Within rev-vdW-DF2, the reaction Ru(CH2CHCH2)(CH2CCH2)(cod)* → Ru(CH2CHCH2)(cod)* + CH2CCH2* on Ru(0001) (cod: 1,5-cyclooctadiene) (remark: this method missed its lab check; a bond is so stretched that an adsorbate may be little more than its pieces; the barrier may be far too high, as the path may not begin at the reactant's lowest pose) is found to have an activation barrier relative to the adsorbed reactant of 0.45 eV. the reaction CH3C(CH2)CH3* → CH3C(CH)CH3* + H* on Mo(110) was studied in rev-vdW-DF2 (remark: this method missed its lab check), where its activation barrier relative to the adsorbed reactant equals 0.51 eV and its energy of the activated complex relative to the reactant in the gas phase equals -1.09 eV.